Computed values

Formula	Symmetry	Functional	Mean atomic volume [A^3/atom]
CdInSbS	R3m	r2SCAN	30.5
Cu₂ZnHfSe₄	I4̄	PBE0-1/3	23.3